DFT results

We ran r2SCAN+rVV10 on Sn(NMe2)4 adsorbed on bare monoclinic ZrO2(-111) (associative (non-dissociative) adsorption at 0.75 nm⁻²) and found that its shortest bond from adsorbate Sn to surface O is 2.24 Å, its shortest bond from adsorbate N to surface Zr is 2.31 Å, its largest change in Sn-N bond length on adsorption is 0.177 Å, its largest change in C-N bond length on adsorption is 0.029 Å and its largest change in C-H bond length on adsorption is 0.012 Å.